DFT results

Within ωB97X-D3(BJ), gaseous MoO2H(iPr-amd) (name: (N,N'-diisopropylacetamidinato)hydridodioxomolybdenum) is found to have a charge on the Mo atom from Hirshfeld population analysis (HPA) of 0.80 e, a Hirshfeld charge on each O atom of -0.38 e, a q_Hirshfeld(terminal H on central Mo) of -0.10 e and a Hirshfeld charge on the N,N'-di-iso-propylacetamidinate of 0.06 e.